Simulation summary

Within r2SCAN+rVV10, the reaction N-H* + WF6 → N-WF5* + HF (first ligand exchange) on α-cristobalite SiO₂(101) surface with 4.9 NH₂/nm² (periodic cell with a 1.63 nm² cross section) (remark: this method missed its lab check on barriers; the surface is metastable, as it has a lower form) is found to have an energy barrier relative to the adsorbed reactants of 0.68 eV, an E(TS) − E(separated reactants) of -0.25 eV, a barrier for the reverse step from an intermediate of 0.47 eV and an effective activation barrier E_eff (maximum height of any state above any preceding state, desorption included) of 1.24 eV.

Within HSE06-D3(BJ)//r2SCAN+rVV10, the etch step (*Si)2(*SiBr)SiBr + Cl(g) → (*Si)2SiBrCl + *SiBr• (Cl• breaking the Si-Si dimer bond) on Si(100) 2×1 with both atoms of every dimer bearing one Br (lateral cell area of 1.18 nm²) (remark: this method missed its lab check on barriers; a barrierless path may exist; semilocal DFT tends to lower or remove radicals' barriers) is found to have an activation barrier relative to the adsorbed state of 0.43 eV and an Eb,rev of 1.15 eV.

The etch step (*Ge)GeHCl2 + HF(g) + H2O(g) → *GeH + GeHCl2F(g) + H2O(g) (HF breaking the last Ge-Ge back bond, with H2O as the proton's relay) on Ge(111) surface with each topmost Ge atom bonded to one H atom (periodic slab with a lateral area of 1.25 nm²) was studied in r2SCAN+rVV10 (remark: this method missed its lab check on barriers; a lower path may exist), where its activation barrier relative to the adsorbed reactants equals 2.05 eV, its ΔE‡ measured from the separated reactants equals 1.16 eV, its reverse activation energy relative to the adsorbed products equals 1.44 eV and its ΔE_overall (maximum of later-state minus earlier-state energy, incl. desorption) equals 2.05 eV.